We ran RPBE on r²SCAN geometries on migration of the Sn interstitial in tantalum nitride (TaN) in #187 (remark: not checked against measurements) and found that its energy cost of the true interstitial over the most stable form, where it replaces a host atom on its site is 1.84 eV.
When migration of the Si interstitial in tantalum boride (TaB₂) in #191 is calculated with PBEsol on r²SCAN geometries (remark: not checked against measurements), the energy cost of the true interstitial over the most stable form, where it replaces a host atom on its site is 3.07 eV.
When migration of the Sn interstitial in zirconium boride (ZrB₂) in #191 is calculated with r²SCAN (remark: not checked against measurements), the energy cost of the true interstitial over the most stable form, where it replaces a host atom on its site is 4.48 eV.
We ran r²SCAN on migration of the Ga interstitial in hafnium nitride (HfN) in #225 (remark: not checked against measurements) and found that its energy cost of the true interstitial over the most stable form, where it replaces a host atom on its site is 3.38 eV.
When migration of the In interstitial in tantalum nitride (Ta₅N₆) in #193 is calculated with RPBE on r²SCAN geometries (remark: not checked against measurements), the energy cost of the true interstitial over the most stable form, where it replaces a host atom on its site is 0.01 eV.